Calculated properties

When R-Nb2O5 (C2/m) (+1% uniaxial strain along [010]) is calculated with DFT-r2SCAN, the longest distance from Nb to its first shell of neighbours is 2.207 Å and the mean transverse strain is -0.275 %.